substitutional N on the O site in amorphous In-Zn-O (In:Zn = 5:1), O site originally coordinated by Zn (2.07 Å) and three In (2.16, 2.19, 2.33 Å), EF at the CBM, referenced to ½N2 and ½O2; HISS (remark: a learned potential made the glass; not checked against measurements, and a related check on crystals missed; one site in one model); formation energy in charge state -1 3.95 eV
Ru(CH3C(CH2)CC(CH2)CH3) adsorbed on Ru(10-11); r2SCAN+rVV10//rev-vdW-DF2 (remark: the same calculation in rev-vdW-DF2 missed its lab check); formation energy, ΔE_form, using solid Ru, CH4 gas and H2 gas as references 5.52 eV
O_i in amorphous InGaZnO4, at a site where it rests at charge 0 as a peroxide ion, with O bonded to Ga at 1.85 Å, In at 2.28 Å, In at 2.29 Å, and O bonded to Zn at 1.96 Å, In at 2.22 Å, Fermi level at the conduction band minimum, against ½O2; DD-PBE0 (remark: a learned potential made the glass; not checked against measurements, and a related check on crystals missed; one site in one model); formation energy in charge state 0 1.24 eV; formation energy in charge state -2 -1.61 eV
cyclo-CH(SiCl)CHCHCHCH adsorbed on the Co/Si-terminated CoSi2(110) surface; rev-vdW-DF2 (remark: this method missed its lab check); formation energy (gas-phase reference states: HCl, SiH4, CH4, H2) 3.48 eV
substitutional N on the O site in amorphous In-Zn-O (In:Zn = 1:5), substituting for O that had Zn neighbors at 1.96, 1.98 and 2.00 Å and one In at 2.23 Å, Fermi energy at the conduction band edge, with respect to ½N2 and ½O2; HSE06 (relaxed in HSE06) (remark: a learned potential made the glass; not checked against measurements, and a related check on crystals missed; one site in one model); formation energy in charge state +1 5.57 eV; formation energy in charge state 0 4.63 eV; formation energy in charge state -1 4.04 eV
CH3C(O)2CHC(CH2)O adsorbed on Mo(110); r2SCAN+rVV10//rev-vdW-DF2 (remark: the same calculation in rev-vdW-DF2 missed its lab check); formation energy relative to CH4(g), H2O(g) and H2(g) 2.21 eV
an O vacancy near the interface of amorphous HfO2 on amorphous InGaZnO4, 3.1 Å into the amorphous HfO2 from interface 1, at a site bonded to 3 Hf, Fermi level at the VBM of amorphous InGaZnO4, against O2 molecules; HSE06 hybrid DFT (remark: one site in one model; a nearby site is lower; a lower state of another sort isn't counted; a lower structure may be missing; not checked against measurements); defect formation energy in charge state +2 -1.36 eV
adsorbed CHCCHCCH on Al/Co-terminated CoAl(110); optB88-vdW//rev-vdW-DF2 (remark: the same calculation in rev-vdW-DF2 missed its lab check); ΔE_form (ref. CH4(g) and H2(g)) 5.45 eV
one Cl atom replacing one O atom in amorphous In-Ga-Zn oxide (In:Ga:Zn atomic ratio 10:1:1), on a threefold O site with Ga (1.86, 1.87 Å) and Zn (1.97 Å) neighbors in the defect-free host, Fermi energy at the conduction band edge, with respect to ½Cl2 and ½O2; DD-PBE0 (remark: a learned potential made the glass; not checked against measurements; one site in one model; includes a lasting rearrangement of the glass); formation energy in charge state +1 1.23 eV
adsorbed Co(CO)2 on Co/Si-terminated CoSi(100); optB88-vdW//rev-vdW-DF2 (remark: the same calculation in rev-vdW-DF2 missed its lab check); E_form using solid Co and CH4, H2O and H2 gases as references 2.09 eV
Ti(CH3CH(CH2)CH3)Cl3 adsorbed on Al-terminated γ-TiAl(110); RPBE//rev-vdW-DF2 (remark: the same calculation in rev-vdW-DF2 missed its lab check); E_form using solid Ti and CH4, HCl and H2 gases as references -1.19 eV
CH3CH(CH3)NC adsorbed on the Ni(111) surface; optB88-vdW//rev-vdW-DF2 (remark: the same calculation in rev-vdW-DF2 missed its lab check); formation energy relative to CH4(g), NH3(g) and H2(g) 3.03 eV
SiHN(CH3)2 on a tetragonal MoSi2(110) surface terminated by both Mo and Si atoms; optB88-vdW//rev-vdW-DF2 (remark: the same calculation in rev-vdW-DF2 missed its lab check); formation energy (gas-phase reference states: CH4, NH3, SiH4, H2) 0.26 eV
an interstitial N2 molecule in amorphous Ga-Zn oxide (Ga:Zn = 1:5), at a site beside a void where it rests at charge 0 as an N2 molecule, with N bonded to Zn at 2.44 Å, and N bonded to no metal, Fermi level at the conduction band minimum, against N2 gas; HSE06 hybrid DFT (remark: a learned potential made the glass; not checked against measurements; without dispersion; one site in one model); formation energy in charge state 0 1.12 eV
substitutional Cl on the O site in amorphous Ga-Zn-O (Ga:Zn = 1:2), O site originally coordinated by Ga (1.92 Å) and three Zn (1.96, 1.99, 2.09 Å), EF at the CBM, referenced to ½Cl2 and ½O2; HSE06 hybrid DFT (remark: a learned potential made the glass; not checked against measurements; one site in one model; includes a lasting rearrangement of the glass); formation energy in charge state +1 1.45 eV; formation energy in charge state -1 2.49 eV
H interstitial near the interfaces of a Hf0.5Zr0.5O2/SiO2/Si(001) gate stack, 6.5 Å into the Si from interface 1, the upper (001) face of Si against SiO2, bonded to 2 Si at charge +1, bonded to 1 Si at charge -1, Fermi level at the VBM of Si, against H2 molecules; r2SCAN meta-GGA (remark: one site in one model; not checked against measurements); defect formation energy in charge state 0 1.62 eV; defect formation energy in charge state -1 2.15 eV